Formula	System	Theory	Remark	LDOS at E_F (cation plane 1) [per eV per cation]	LDOS at E_F (cation plane 2) [per eV per cation]	LDOS at E_F (cation plane 3) [per eV per cation]	LDOS at E_F (cation plane 4) [per eV per cation]	LDOS at E_F (cation plane 5) [per eV per cation]	LDOS at E_F (cation plane 6) [per eV per cation]
a shorted capacitor of polar (Pca21) Hf0.5Zr0.5O2 (001) between Mo(110) electrodes	8 cation planes thick, ordered alloy, bcc Mo strained to fit the film, abrupt single-domain model, polarization counted from cubic fluorite, with 1/6 O added for each outermost cation at its top interface, polarized away from the top interface, planes counted from the interface that the polarization points away from	r2SCAN+rVV10	not checked against measurements	0.091	0.0055	0.00030	2.6e-05	4.7e-05	0.00069